optB88-vdW predicts that Ni2PtAg3Bi6 [R-3] ((0001)-plane biaxial strain: -1%) has a calculated energy band gap of 0.0 eV.
DFT-r2SCAN predicts that Hg2Mg4S3Se3 [P3m1] has a calculated lowest direct bandgap of 1.237 eV.
DFT-r2SCAN gives SiGe [P3m1] a lowest zone-center optical phonon frequency (negative if imaginary) of 71.24 cm⁻¹.
DFT (LDA) predicts that NaAgAsCl6 [C2] (remark: doubtful: the average over energy may be far from the value at the Fermi level itself, and can even change the other way) has an average DOS within approximately ±0.2 eV of the Fermi level of 0.550 states/eV per atom.
DFT-r2SCAN gives In2Si2TeS5 [Cm] (remark: doubtful: it includes the strain energy of another functional's geometry) an InSiTe3–InSiS3 mixing energy (P-31m endmembers as reference) of 15.13 meV/atom.
HISS+SOC gives CdCuSi [F-43m] an average DOS within approximately ±0.2 eV of the Fermi level of 0.278 states/eV per atom and a mean Fermi speed of 12.03 10⁵ m/s.
SevenNet-0 (machine-learned potential) gives MoNb3C2N2 [P3m1] a C44 of 101.5 GPa, a ν_VRH of 0.308, a v_L (polycrystal) of 7.324 km s⁻¹, a speed of sound (shear waves, polycrystal) of 3.860 km s⁻¹ and an elastic-constant Debye temperature T_D of 574.0 K.
PET-OMAD-S (machine-learned potential) gives GaBP2 [P-4m2] (+1% strain applied along the [001] axis) a volume per atom of 15 Å³/atom.